Calculated properties

Formula & Case & Method & Remark & Result \\
\hline
free-standing (111) slab of monoclinic (P21/c) HfO2 with 5 cation layers & both in-plane lattice parameters strained by -3%, bare faces & one-shot HSE06 on r²SCAN+rVV10 orbitals and geometries & this method missed its lab check; the k-mesh can miss a band edge & ionisation energy (from the bulk band edge, mean of both faces) 8.37 eV \\
substrate-free ZrO2 film with a thickness of 6 cation layers, cut parallel to the (001) plane of the polar Pca21 crystal & polar axis [001], 3 H2O added to each side of the 27 Å² surface cell, positive and negative refer to the as-cut polarization & r²SCAN+rVV10 & not checked against measurements; the film left that phase as it relaxed, and what it became depends on the search; some molecules are loosely bound and turn easily; sensitive to the arrangement of H; the k-mesh can miss a band edge & ionisation energy (polarization's positive face) 6.06 eV; ionisation energy (polarization's negative face) 5.22 eV; electron affinity (polarization's positive face) 1.57 eV; electron affinity (polarization's negative face) 0.73 eV; calculated band gap (counting any surface states) 4.49 eV \\
free-standing (-111) slab of monoclinic (P21/c) Hf0.5Zr0.5O2 with 5 cation layers & alternating Hf and Zr planes, 4 HF adsorbed per 44 Å² cell on each surface & one-shot HSE06 on r²SCAN+rVV10 orbitals and geometries & not checked against measurements; sensitive to the arrangement of H; the k-mesh can miss a band edge & ionisation energy (face with the higher vacuum level) 7.59 eV; ionisation energy (face with the lower vacuum level) 7.49 eV; electron affinity (face with the higher vacuum level) 1.99 eV; electron affinity (face with the lower vacuum level) 1.89 eV; calculated band gap (counting any surface states) 5.60 eV \\